## Ge2HfSe2Te2 (C2/m)
rev-vdW-DF2 results
average of the 6 shortest interatomic distances from the Hf site: 2.803 Å

## Cd2Hf3O8 (C2/m)
r²SCAN results
average of the 6 shortest interatomic distances from the Hf site: 2.084 Å

## Hf2TaTe6 (C2/m)
r2SCAN+rVV10 results
average of the 6 shortest interatomic distances from the Hf site: 2.867 Å

## HfCrNb2C4 (C2/m)
PBEsol results
average of the 6 shortest interatomic distances from the Hf site: 2.238 Å

## Mo2HfSe6 (C2/m)
r2SCAN+rVV10 results
average of the 6 shortest interatomic distances from the Hf site: 2.628 Å

## Rh10HfGe5 (Pm)
r²SCAN results
average of the 6 shortest interatomic distances from the Hf site: 2.721 Å